Computed values

compound & symmetry & case & theory & remark & result \\
\hline
hexagonal La2O3 & P-3m1 & Ge on La's site next to a vacancy of La, charge -1, spin 1/2, about C1 symmetry, nucleus: La with 7 O at 2.28 to 2.88 Å, 2.88 Å from the atom with the most spin & HSE06 hybrid DFT & this charge is never the stable one & spin-up minus spin-down electron count in the atom's Voronoi cell -0.004 electrons; d-projected spin magnetization within the atom's PAW sphere -0.002 electrons \\
interstitial H near the interfaces of the Hf0.5Zr0.5O2/SiO2/Si(001) structure & - & interface 2 (first one between SiO2 and Hf0.5Zr0.5O2), 2.3 Å into a-Hf0.5Zr0.5O2, bonded to 1 O (charge +1) or 2 Hf (charge -1) & r2SCAN meta-GGA & one site in one model; one charge is only metastable; the glass itself may hold the carrier; includes a wider rearrangement of the stack; the H stays a proton, with its electrons on the stack's own atoms; not converged with the cell's size; the same calculation in HSE06 missed its lab check & +1/0 trap level above the silicon valence band edge 1.42 eV \\
amorphous ternary oxide containing indium and gallium in a mole ratio of 1 to 5 & - & O atom (of a hydroxyl; neighbours Ga at 1.88 Å (which has 4 O), In at 2.14 Å (6 O); H at 0.973 Å; 0.97 Å from the defect) at interstitial H (charge +1; as a hydroxyl; nearest metals Ga at 2.4 Å, Ga at 2.6 Å, In at 2.7 Å, Ga at 2.9 Å and Ga at 3.6 Å), spectral broadening 1 eV, measured ZnO peak used as the energy calibration standard & r2SCAN with a full core hole & not checked against measurements; a learned potential made the glass & σ_peak (O K-edge absorption, 1st of 2 peaks) 1.80 Mb; X-ray absorption cross-section σ at the 2nd of 2 O K-edge peaks 0.90 Mb \\
diffusive transport of silicon along the Σ3[1-10](112) symmetric tilt GB in molybdenum (bcc) & - & - & RPBE & the same calculation in r2SCAN missed its lab check & relative stability of substitutional Si (energy above the lowest-energy Si state there) 0.00 eV; energy of the Si_Mo–v_Mo pair above the most favourable Si configuration there 2.29 eV; relative stability of the Si interstitial/interstitialcy (energy above the lowest-energy Si state there) 3.34 eV \\